First-principles data

MnRbP2S7 [C2, monoclinic]; r²SCAN+rVV10; magnitude of e²qQ/h at the Mn site 18.6 MHz; highest ν_NQR(Mn) 5.57 MHz; electric field gradient (EFG) Vzz at phosphorus nuclei 3.38 ×10²¹ V/m²; η of the EFG at P 0.59
Ga4PdRu2 [I4/mmm, tetragonal]; DFT (r2SCAN); magnitude of e²qQ/h at the Pd site 172 MHz; highest ν_NQR(Pd) 51.7 MHz; electric field gradient (EFG) Vzz at gallium nuclei 10.4 ×10²¹ V/m²; η of the EFG at Ga 0.53; magnitude of e²qQ/h at the Ga site 42.9 MHz; highest ν_NQR(Ga) 22.4 MHz
SrGd2Al2O7 [I4/mmm]; DFT (r2SCAN); magnitude of e²qQ/h at the Gd site 631 MHz; highest ν_NQR(Gd) 315 MHz; electric field gradient (EFG) Vzz at aluminum nuclei 1.56 ×10²¹ V/m²; η of the EFG at Al 0.00; magnitude of e²qQ/h at the Al site 5.54 MHz; highest ν_NQR(Al) 1.66 MHz
Al2SrBa2P4 [C2/m, monoclinic]; r²SCAN+rVV10; magnitude of e²qQ/h at the Sr site 65.8 MHz; highest ν_NQR(Sr) 11.0 MHz; electric field gradient (EFG) Vzz at aluminum nuclei -1.89 ×10²¹ V/m²; η of the EFG at Al 0.12; magnitude of e²qQ/h at the Al site 6.70 MHz; highest ν_NQR(Al) 2.00 MHz
Ga2CoSc6 [P-62m, hexagonal]; DFT (r2SCAN); magnitude of e²qQ/h at the Ga site 45.4 MHz; highest ν_NQR(Ga) 22.7 MHz
AcCaKBr6 [P-31c, trigonal]; r²SCAN+rVV10; magnitude of e²qQ/h at the Br site 50.6 MHz; highest ν_NQR(Br) 25.3 MHz
ZnIrTi [Cmcm, orthorhombic]; DFT (r2SCAN); magnitude of e²qQ/h at the Zn site 30.5 MHz; highest ν_NQR(Zn) 9.11 MHz
CuGeSe3 [P21/m]; r²SCAN+rVV10; magnitude of e²qQ/h at the Ge site 7.87 MHz; highest ν_NQR(Ge) 1.27 MHz
Zr3NiIr2ZnIn2 [Amm2]; DFT (r2SCAN); magnitude of e²qQ/h at the Zn site 2.73 MHz; highest ν_NQR(Zn) 0.811 MHz; electric field gradient (EFG) Vzz at indium nuclei 6.85 ×10²¹ V/m²; η of the EFG at In 0.67; magnitude of e²qQ/h at the In site 128 MHz; highest ν_NQR(In) 20.5 MHz
GaCaBaF7 [P2/c, monoclinic]; DFT (r2SCAN); magnitude of e²qQ/h at the Ga site 5.23 MHz; highest ν_NQR(Ga) 2.88 MHz
lithiophorite (LiMn3Al2O12H6); r²SCAN+U+rVV10; magnitude of e²qQ/h at the Al site 1.55 MHz; highest ν_NQR(Al) 0.463 MHz
Ba2CrNpS6 [C2/m]; DFT (r2SCAN); magnitude of e²qQ/h at the Cr site 4.10 MHz; highest ν_NQR(Cr) 2.06 MHz
LaV2Fe9 [R-3m]; DFT (r2SCAN); magnitude of e²qQ/h at the V site 0.331 MHz; highest ν_NQR(V) 0.071 MHz
Pt2PdBaSi2 [P-3m1, trigonal]; DFT (r2SCAN); magnitude of e²qQ/h at the Pd site 28.3 MHz; highest ν_NQR(Pd) 8.48 MHz; electric field gradient (EFG) Vzz at silicon nuclei 3.04 ×10²¹ V/m²; η of the EFG at Si 0.00
RhZrHfSc [P4mm, tetragonal]; DFT (r2SCAN); magnitude of e²qQ/h at the Hf site 274 MHz; highest ν_NQR(Hf) 58.7 MHz; electric field gradient (EFG) Vzz at zirconium nuclei 4.09 ×10²¹ V/m²; η of the EFG at Zr 0.00; magnitude of e²qQ/h at the Zr site 17.4 MHz; highest ν_NQR(Zr) 5.22 MHz
Be2LaRbF8 [R-3, rhombohedral]; DFT (r2SCAN); magnitude of e²qQ/h at the La site 1.46 MHz; highest ν_NQR(La) 0.312 MHz; electric field gradient (EFG) Vzz at beryllium nuclei -0.44 ×10²¹ V/m²; η of the EFG at Be 0.00; magnitude of e²qQ/h at the Be site 0.566 MHz; highest ν_NQR(Be) 0.283 MHz